monoclinic Ba₈Pd₄TeS₃ in C2/m, monoclinic
functional: hybrid DFT (HSE06)
formation energy: -1.35 eV per atom

trigonal In₃Ga₅Se₆S₂ in P3m1, trigonal, neutral In vacancy (VIn) (site 1 of 3), periodic cell with 48 atoms
functional: r²SCAN+D3(BJ)
mean outward shift of the defect site's first shell of neighbours: -0.453 Å
largest shift of a host atom: 1.738 Å

tetragonal Nb₃Ge₂ in P4/mbm, tetragonal, neutral Nb on the Ge site (NbGe), Ge-rich case, periodic cell with 30 atoms
functional: DFT (PBEsol)
formation energy: 3.71 eV

MgZn3S3Se in P3m1
functional: PET-MAD-S 1.6+D3(BJ) (machine-learned potential)
volume: 20.8 Å³ per atom

tetragonal HfZr₂Cu(110) surface in P4/mmm, tetragonal, t_film = 6.7 Å
functional: DFT (r2SCAN)
density of states within about 0.2 eV of the Fermi level: 1.385 states/eV per atom

tetragonal VMnIr₂ in P4/mmm, tetragonal
functional: optB88-vdW
remark: doubtful
density of states within about 0.4 eV of the Fermi level: 0.883 states/eV per atom
spin polarisation near the Fermi level: -32.07 %
largest spin moment on one atom: 2.406 μB

orthorhombic Sc₂Se₃(001) surface in Fddd, orthorhombic, t_film = 5.7 Å
functional: DFT (PBEsol)
electron affinity: 4.01 eV

orthorhombic Ti₃SiO in Cmcm, orthorhombic, Br-on-O substitution (BrO), site fraction 1/6
functional: r²SCAN+D3(BJ)
substitution energy: 7.35 eV

orthorhombic Au₆Sn₂Bi₃Sb in Amm2, orthorhombic
functional: DFT (r2SCAN)
transverse speed of sound in a polycrystal: 1.192 km/s
elastic Debye temperature: 138.4 K

triclinic Y₃PtGa₃ in P1̄, triclinic, Zn-on-Ga substitution (ZnGa) (next to 1 Ga and 3 Pt), site fraction 1/12
functional: DFT (r2SCAN)
substitution energy: 0.64 eV

trigonal BiSF in P3m1, trigonal, nanosheet, 2-layer slab
functional: rev-vdW-DF2
cleavage energy: 0.41 J/m²

orthorhombic BeZn₂SSe₂(100) surface in Imm2, orthorhombic, t_film = 5.7 Å
functional: sX-LDA
electron affinity: 3.90 eV